Crystal; Space group; Case; Functional; Remark; Result
Lu7Te; Cmcm; r2SCAN structure, axes a < b < c; LAK + Boltzmann transport with a constant mean free path; "the same calculation in r2SCAN missed its lab check; a lower, magnetic state may exist; so anisotropic that a polycrystal's value can lie far from the mean"; "ordinary RH (B ∥ a, B → 0, 295 K) -3.12 ×10⁻¹⁰ m³/C; ordinary Hall coefficient R0 at 295 K in a weak field parallel to b (negative for electron-like carriers) -1.57 ×10⁻¹⁰ m³/C; 295 K low-field ordinary Hall coefficient (B along c, electrons negative, holes positive) -4.10 ×10⁻¹⁰ m³/C; orientationally averaged weak-field ordinary Hall coefficient at 295 K -2.93 ×10⁻¹⁰ m³/C"
Nb₃Ga₂; P4/mbm, No. 127; r2SCAN structure; r2SCAN + Boltzmann transport with a constant mean free path; "this method missed its lab check; so anisotropic that a polycrystal's value can lie far from the mean"; "ordinary RH (B ∥ a, B → 0, 295 K) 6.08 ×10⁻¹⁰ m³/C; 295 K low-field ordinary Hall coefficient (B along c, electrons negative, holes positive) -3.44 ×10⁻¹⁰ m³/C; orientationally averaged weak-field ordinary Hall coefficient at 295 K 2.91 ×10⁻¹⁰ m³/C"
SrHg₂; P6/mmm, No. 191; r2SCAN structure; PBEsol + Boltzmann transport with a constant mean free path; "the same calculation in r2SCAN missed its lab check; the lattice has imaginary phonons at 295 K in one or more functionals; a component's sign depends on the scattering that is assumed"; "ordinary RH (B ∥ a, B → 0, 295 K) -1.77 ×10⁻¹⁰ m³/C; 295 K low-field ordinary Hall coefficient (B along c, electrons negative, holes positive) 5.86 ×10⁻¹⁰ m³/C; orientationally averaged weak-field ordinary Hall coefficient at 295 K 0.770 ×10⁻¹⁰ m³/C"
LuAu3; Pmmn; r2SCAN structure, axes a < c < b; HSE06 + Boltzmann transport with a constant mean free path; "the same calculation in r2SCAN missed its lab check; the mean Hall coefficient's sign depends on the scattering that is assumed"; "ordinary RH (B ∥ a, B → 0, 295 K) -0.668 ×10⁻¹⁰ m³/C; ordinary Hall coefficient R0 at 295 K in a weak field parallel to b (negative for electron-like carriers) 0.362 ×10⁻¹⁰ m³/C; 295 K low-field ordinary Hall coefficient (B along c, electrons negative, holes positive) 2.10 ×10⁻¹⁰ m³/C; orientationally averaged weak-field ordinary Hall coefficient at 295 K 0.597 ×10⁻¹⁰ m³/C"
Y₅Ge₃; P6₃/mcm, No. 193; r2SCAN structure; r2SCAN + spin-orbit coupling + Boltzmann transport with a constant mean free path; the same calculation in r2SCAN missed its lab check; "ordinary RH (B ∥ a, B → 0, 295 K) -12.4 ×10⁻¹⁰ m³/C; 295 K low-field ordinary Hall coefficient (B along c, electrons negative, holes positive) -22.5 ×10⁻¹⁰ m³/C; orientationally averaged weak-field ordinary Hall coefficient at 295 K -15.8 ×10⁻¹⁰ m³/C"
CaNiGe₂; Cmcm, No. 63; r2SCAN structure, axes c < a < b; LAK + Boltzmann transport with a constant relaxation time; "the same calculation in r2SCAN missed its lab check on Hall coefficients for a constant mean free path; a component's sign depends on the scattering that is assumed"; "ordinary RH (B ∥ a, B → 0, 295 K) 2.33 ×10⁻¹⁰ m³/C; ordinary Hall coefficient R0 at 295 K in a weak field parallel to b (negative for electron-like carriers) 0.459 ×10⁻¹⁰ m³/C; 295 K low-field ordinary Hall coefficient (B along c, electrons negative, holes positive) 0.793 ×10⁻¹⁰ m³/C; orientationally averaged weak-field ordinary Hall coefficient at 295 K 1.20 ×10⁻¹⁰ m³/C"
A15 Mo₃Ga; -; r2SCAN structure; r2SCAN + Boltzmann transport with a constant mean free path; this method missed its lab check; 295 K ordinary Hall coeff. (low field, − for electrons, + for holes) -2.08 ×10⁻¹⁰ m³/C
B2 ScIr; -; -; PBEsol + Boltzmann transport with electron-phonon scattering; "the same calculation in r2SCAN missed its lab check on Hall coefficients for a constant mean free path; may not be converged"; "295 K ordinary Hall coeff. (low field, − for electrons, + for holes) 2.64 ×10⁻¹⁰ m³/C; phonon-limited μH(295 K) 84 cm²/(V s)"
Nb5Ge3B; P63/mcm; r2SCAN structure; LAK + Boltzmann transport with a constant mean free path; "the same calculation in r2SCAN missed its lab check; a component's sign depends on the scattering that is assumed"; "ordinary RH (B ∥ a, B → 0, 295 K) -1.38 ×10⁻¹⁰ m³/C; 295 K low-field ordinary Hall coefficient (B along c, electrons negative, holes positive) 1.77 ×10⁻¹⁰ m³/C; orientationally averaged weak-field ordinary Hall coefficient at 295 K -0.327 ×10⁻¹⁰ m³/C"
ReCoB; Pnma, No. 62; r2SCAN structure, axes b < a < c; r2SCAN + spin-orbit coupling + Boltzmann transport with a constant relaxation time; "the same calculation in r2SCAN missed its lab check on Hall coefficients for a constant mean free path; a component's sign depends on the scattering that is assumed; so anisotropic that a polycrystal's value can lie far from the mean"; "ordinary RH (B ∥ a, B → 0, 295 K) 0.194 ×10⁻¹⁰ m³/C; ordinary Hall coefficient R0 at 295 K in a weak field parallel to b (negative for electron-like carriers) -4.77 ×10⁻¹⁰ m³/C; 295 K low-field ordinary Hall coefficient (B along c, electrons negative, holes positive) 2.61 ×10⁻¹⁰ m³/C; orientationally averaged weak-field ordinary Hall coefficient at 295 K -0.655 ×10⁻¹⁰ m³/C"
Li2PtH2; Immm; r2SCAN structure, axes a < b < c; LAK + Boltzmann transport with a constant relaxation time; "the same calculation in r2SCAN missed its lab check on Hall coefficients for a constant mean free path; the mean Hall coefficient's sign depends on the scattering that is assumed; so anisotropic that a polycrystal's value can lie far from the mean; numerically unsure, as it hardly conducts in one direction"; "ordinary RH (B ∥ a, B → 0, 295 K) -0.085 ×10⁻¹⁰ m³/C; ordinary Hall coefficient R0 at 295 K in a weak field parallel to b (negative for electron-like carriers) 6.50 ×10⁻¹⁰ m³/C; 295 K low-field ordinary Hall coefficient (B along c, electrons negative, holes positive) -0.763 ×10⁻¹⁰ m³/C; orientationally averaged weak-field ordinary Hall coefficient at 295 K 1.89 ×10⁻¹⁰ m³/C"
filled beta-Mn-type Mo₃Pd₂N; -; r2SCAN structure; r2SCAN + Boltzmann transport with a constant mean free path; "this method missed its lab check; the mean Hall coefficient's sign depends on the scattering that is assumed; the bands' parts of the mean Hall coefficient nearly cancel, so unequal scattering could change even its sign"; 295 K ordinary Hall coeff. (low field, − for electrons, + for holes) 2.85 ×10⁻¹⁰ m³/C
CsCl-type MgRh; Pm-3m, No. 221; -; RPBE + Boltzmann transport with electron-phonon scattering; the same calculation in r2SCAN missed its lab check on Hall coefficients for a constant mean free path; "295 K ordinary Hall coeff. (low field, − for electrons, + for holes) 1.12 ×10⁻¹⁰ m³/C; phonon-limited μH(295 K) 22 cm²/(V s)"
BaZn₂Sn₂; P4/nmm, No. 129; r2SCAN structure; r2SCAN + Boltzmann transport with a constant mean free path; "this method missed its lab check; may not be converged; so anisotropic that a polycrystal's value can lie far from the mean"; "ordinary RH (B ∥ a, B → 0, 295 K) 9.20 ×10⁻¹⁰ m³/C; 295 K low-field ordinary Hall coefficient (B along c, electrons negative, holes positive) 2.40 ×10⁻¹⁰ m³/C; orientationally averaged weak-field ordinary Hall coefficient at 295 K 6.93 ×10⁻¹⁰ m³/C"
Ba2Cu3P4; Ibam; r2SCAN structure, axes c < a < b; r2SCAN + Boltzmann transport with a constant mean free path; this method missed its lab check; "ordinary RH (B ∥ a, B → 0, 295 K) 8.96 ×10⁻¹⁰ m³/C; ordinary Hall coefficient R0 at 295 K in a weak field parallel to b (negative for electron-like carriers) 9.29 ×10⁻¹⁰ m³/C; 295 K low-field ordinary Hall coefficient (B along c, electrons negative, holes positive) 11.1 ×10⁻¹⁰ m³/C; orientationally averaged weak-field ordinary Hall coefficient at 295 K 9.79 ×10⁻¹⁰ m³/C"
MoBe₁₂; I4/mmm, No. 139; r2SCAN structure; LAK + Boltzmann transport with a constant relaxation time; "the same calculation in r2SCAN missed its lab check on Hall coefficients for a constant mean free path; the mean Hall coefficient's sign depends on the scattering that is assumed"; "ordinary RH (B ∥ a, B → 0, 295 K) 3.61 ×10⁻¹⁰ m³/C; 295 K low-field ordinary Hall coefficient (B along c, electrons negative, holes positive) 10.9 ×10⁻¹⁰ m³/C; orientationally averaged weak-field ordinary Hall coefficient at 295 K 6.06 ×10⁻¹⁰ m³/C"
BaPtSi; P2₁3, No. 198; r2SCAN structure; LAK + Boltzmann transport with a constant relaxation time; the same calculation in r2SCAN missed its lab check on Hall coefficients for a constant mean free path; 295 K ordinary Hall coeff. (low field, − for electrons, + for holes) 12.7 ×10⁻¹⁰ m³/C
Pd₅Cu₅B₂; F-43m, No. 216; r2SCAN structure; LAK + Boltzmann transport with a constant relaxation time; "the same calculation in r2SCAN missed its lab check on Hall coefficients for a constant mean free path; may not be converged"; 295 K ordinary Hall coeff. (low field, − for electrons, + for holes) -4.44 ×10⁻¹⁰ m³/C
A15 V3Sb; Pm-3n; r2SCAN structure; PBEsol + Boltzmann transport with a constant relaxation time; the same calculation in r2SCAN missed its lab check on Hall coefficients for a constant mean free path; 295 K ordinary Hall coeff. (low field, − for electrons, + for holes) 1.75 ×10⁻¹⁰ m³/C
koutekite (Cu₅As₂); -; r2SCAN structure, axes c < a < b; r2SCAN + spin-orbit coupling + Boltzmann transport with a constant relaxation time; the same calculation in r2SCAN missed its lab check on Hall coefficients for a constant mean free path; "ordinary RH (B ∥ a, B → 0, 295 K) 0.783 ×10⁻¹⁰ m³/C; ordinary Hall coefficient R0 at 295 K in a weak field parallel to b (negative for electron-like carriers) 0.752 ×10⁻¹⁰ m³/C; 295 K low-field ordinary Hall coefficient (B along c, electrons negative, holes positive) 1.22 ×10⁻¹⁰ m³/C; orientationally averaged weak-field ordinary Hall coefficient at 295 K 0.920 ×10⁻¹⁰ m³/C"
B2 ScRu; Pm-3m, No. 221; r2SCAN structure; PBEsol + Boltzmann transport with a constant mean free path; the same calculation in r2SCAN missed its lab check; 295 K ordinary Hall coeff. (low field, − for electrons, + for holes) 0.929 ×10⁻¹⁰ m³/C
YAu₂Si₂; I4/mmm, No. 139; r2SCAN structure; HSE06 + Boltzmann transport with a constant mean free path; the same calculation in r2SCAN missed its lab check; "ordinary RH (B ∥ a, B → 0, 295 K) 4.44 ×10⁻¹⁰ m³/C; 295 K low-field ordinary Hall coefficient (B along c, electrons negative, holes positive) 2.43 ×10⁻¹⁰ m³/C; orientationally averaged weak-field ordinary Hall coefficient at 295 K 3.77 ×10⁻¹⁰ m³/C"
NaHg₂; P6/mmm, No. 191; -; PBEsol + Boltzmann transport with electron-phonon scattering; "the same calculation in r2SCAN missed its lab check on Hall coefficients for a constant mean free path; the lattice has imaginary phonons at 295 K in one or more functionals; the phonons aren't converged"; "ordinary RH (B ∥ a, B → 0, 295 K) -1.09 ×10⁻¹⁰ m³/C; 295 K low-field ordinary Hall coefficient (B along c, electrons negative, holes positive) -2.92 ×10⁻¹⁰ m³/C; orientationally averaged weak-field ordinary Hall coefficient at 295 K -1.70 ×10⁻¹⁰ m³/C; phonon-limited μH at 295 K (from directional averages) 11 cm²/(V s)"
IrIn₃; Pnma, No. 62; r2SCAN structure, axes c < a < b; r2SCAN + Boltzmann transport with a constant relaxation time; this method missed its lab check on Hall coefficients for a constant mean free path; "ordinary RH (B ∥ a, B → 0, 295 K) 2.21 ×10⁻¹⁰ m³/C; ordinary Hall coefficient R0 at 295 K in a weak field parallel to b (negative for electron-like carriers) 2.94 ×10⁻¹⁰ m³/C; 295 K low-field ordinary Hall coefficient (B along c, electrons negative, holes positive) 5.42 ×10⁻¹⁰ m³/C; orientationally averaged weak-field ordinary Hall coefficient at 295 K 3.52 ×10⁻¹⁰ m³/C"
Ca₃Ga₅; Cmcm, No. 63; r2SCAN structure, axes a < b < c; r2SCAN + Boltzmann transport with a constant mean free path; "this method missed its lab check; so anisotropic that a polycrystal's value can lie far from the mean"; "ordinary RH (B ∥ a, B → 0, 295 K) -1.60 ×10⁻¹⁰ m³/C; ordinary Hall coefficient R0 at 295 K in a weak field parallel to b (negative for electron-like carriers) 8.20 ×10⁻¹⁰ m³/C; 295 K low-field ordinary Hall coefficient (B along c, electrons negative, holes positive) 7.01 ×10⁻¹⁰ m³/C; orientationally averaged weak-field ordinary Hall coefficient at 295 K 4.54 ×10⁻¹⁰ m³/C"
AuCu3-type LuGa₃; -; r2SCAN structure; r2SCAN + Boltzmann transport with a constant mean free path; this method missed its lab check; 295 K ordinary Hall coeff. (low field, − for electrons, + for holes) -0.330 ×10⁻¹⁰ m³/C
Ru2NbAl; Fm-3m; r2SCAN structure; r2SCAN + spin-orbit coupling + Boltzmann transport with a constant mean free path; "the same calculation in r2SCAN missed its lab check; its Fermi surface is small, so slight doping could change this greatly; it has a gap, or nearly one, in some functional, so may be no metal"; 295 K ordinary Hall coeff. (low field, − for electrons, + for holes) -19.9 ×10⁻¹⁰ m³/C
Pd7P3; R-3; r2SCAN structure; r2SCAN + spin-orbit coupling + Boltzmann transport with a constant relaxation time; "the same calculation in r2SCAN missed its lab check on Hall coefficients for a constant mean free path; the mean Hall coefficient's sign depends on the scattering that is assumed"; "ordinary RH (B ∥ a, B → 0, 295 K) -6.03 ×10⁻¹⁰ m³/C; 295 K low-field ordinary Hall coefficient (B along c, electrons negative, holes positive) -3.56 ×10⁻¹⁰ m³/C; orientationally averaged weak-field ordinary Hall coefficient at 295 K -5.21 ×10⁻¹⁰ m³/C"
Li₂La₂Si₃; Cmcm, No. 63; r2SCAN structure, axes a < c < b; PBEsol + Boltzmann transport with a constant relaxation time; "the same calculation in r2SCAN missed its lab check on Hall coefficients for a constant mean free path; the mean Hall coefficient's sign depends on the scattering that is assumed; so anisotropic that a polycrystal's value can lie far from the mean"; "ordinary RH (B ∥ a, B → 0, 295 K) -30.9 ×10⁻¹⁰ m³/C; ordinary Hall coefficient R0 at 295 K in a weak field parallel to b (negative for electron-like carriers) 28.8 ×10⁻¹⁰ m³/C; 295 K low-field ordinary Hall coefficient (B along c, electrons negative, holes positive) 25.9 ×10⁻¹⁰ m³/C; orientationally averaged weak-field ordinary Hall coefficient at 295 K 7.96 ×10⁻¹⁰ m³/C"
La₃Sn₄; Cmcm, No. 63; r2SCAN structure, axes a < b < c; r2SCAN + spin-orbit coupling + Boltzmann transport with a constant relaxation time; the same calculation in r2SCAN missed its lab check on Hall coefficients for a constant mean free path; "ordinary RH (B ∥ a, B → 0, 295 K) 13.4 ×10⁻¹⁰ m³/C; ordinary Hall coefficient R0 at 295 K in a weak field parallel to b (negative for electron-like carriers) 17.5 ×10⁻¹⁰ m³/C; 295 K low-field ordinary Hall coefficient (B along c, electrons negative, holes positive) 18.3 ×10⁻¹⁰ m³/C; orientationally averaged weak-field ordinary Hall coefficient at 295 K 16.4 ×10⁻¹⁰ m³/C"
Nb₃Te; Pm-3n, No. 223; r2SCAN structure; r2SCAN + Boltzmann transport with a constant relaxation time; this method missed its lab check on Hall coefficients for a constant mean free path; 295 K ordinary Hall coeff. (low field, − for electrons, + for holes) -3.81 ×10⁻¹⁰ m³/C
NbSe₃; P2₁/m, No. 11; r2SCAN structure, axes b < a < c; r2SCAN + Boltzmann transport with a constant mean free path; "this method missed its lab check; without dispersion, so weakly bound layers or chains may lie too far apart; so anisotropic that a polycrystal's value can lie far from the mean; numerically unsure, as it hardly conducts in one direction"; orientationally averaged weak-field ordinary Hall coefficient at 295 K -63.3 ×10⁻¹⁰ m³/C